- gas-phase release of a singly charged oxygen cation from OsO<sub>2</sub>⁺ to form OsO: ωB97M-V//ωB97X-D3(BJ) (remark: not checked against measurements; spin-contaminated; a ground state's spin is unsure; lacks the spin-orbit correction) dissociation energy at 0 K 9.96 eV
- gas-phase dissociation TaPhF4⁺ → TaF4 + Ph⁺: ωB97M-V//ωB97X-D3(BJ) (remark: not checked against measurements) dissociation energy at 0 K 2.34 eV
- gas-phase dissociation SnCl4(NMe3)⁻ → SnCl4⁻ + NMe3: ωB97M-V//ωB97X-D3(BJ) (remark: not checked against measurements) dissociation energy at 0 K 0.47 eV
- the gas-phase dissociation Ti(NH2)(NMe2)2⁺ → Ti(NMe2)2⁺ + NH2: ωB97M-V//ωB97X-D3(BJ) (remark: not checked against measurements) dissociation energy at 0 K 3.89 eV
- gas-phase dissociation ZrCpBr3⁻ → ZrBr3⁻ + Cp: ωB97M-V//ωB97X-D3(BJ) (remark: not checked against measurements; a ground state's spin is unsure) dissociation energy at 0 K 4.14 eV
- gas-phase dissociation MoCp(allyl)(CO)2⁺ → Mo(allyl)(CO)2⁺ + Cp: ωB97M-V//ωB97X-D3(BJ) (remark: not checked against measurements) dissociation energy at 0 K 4.80 eV
- S⁻ formation from gas-phase H<sub>2</sub>CS⁻ by neutral loss of CH<sub>2</sub>: ωB97M-V//ωB97X-D3(BJ) (remark: not checked against measurements) dissociation energy at 0 K 4.05 eV
- gas-phase dissociation Si(NMe2)⁻ → Si⁻ + NMe2: ωB97M-V//ωB97X-D3(BJ) (remark: not checked against measurements; a ground state's spin is unsure) dissociation energy at 0 K 2.71 eV
- gas-phase dissociation TiCl3(OSiMe3)⁻ → TiCl3 + OSiMe3⁻: ωB97M-V//ωB97X-D3(BJ) (remark: not checked against measurements) dissociation energy at 0 K 4.26 eV
- the gas-phase dissociation HfCl(OEt)⁺ → HfCl + OEt⁺ (rearranged): ωB97M-V//ωB97X-D3(BJ) (remark: not checked against measurements) dissociation energy at 0 K 4.70 eV
- the gas-phase dissociation GaH(OtBu)⁺ → Ga(OtBu) + H⁺: ωB97M-V//ωB97X-D3(BJ) (remark: not checked against measurements) dissociation energy at 0 K 7.77 eV
- Fe(CO)<sub>2</sub>⁻ formation by gas-phase elimination of atomic H from FeH(CO)<sub>2</sub>⁻: ωB97M-V//ωB97X-D3(BJ) (remark: not checked against measurements; unsure, as CCSD(T) disagrees; spin-contaminated; a ground state's spin is unsure) dissociation energy at 0 K 3.10 eV
- gas-phase dissociation Rh(OMe)⁻ → Rh⁻ + OCH3: ωB97M-V//ωB97X-D3(BJ) (remark: not checked against measurements; a ground state's spin is unsure; spin-contaminated; an atom's spin-orbit lowering may be too small) dissociation energy at 0 K 2.61 eV
- the gas-phase dissociation SnCl2(OEt)⁻ → SnCl2⁻ + OEt: ωB97M-V//ωB97X-D3(BJ) (remark: not checked against measurements; a structure keeps a stray imaginary mode) dissociation energy at 0 K 3.50 eV
- gas-phase dissociation BMeCl2⁺ → BMeCl + Cl⁺: ωB97M-V//ωB97X-D3(BJ) (remark: not checked against measurements) dissociation energy at 0 K 7.39 eV
- ZnCl⁻ formation by gas-phase elimination of atomic I from ZnClI⁻: ωB97M-V//ωB97X-D3(BJ) (remark: not checked against measurements) dissociation energy at 0 K 2.26 eV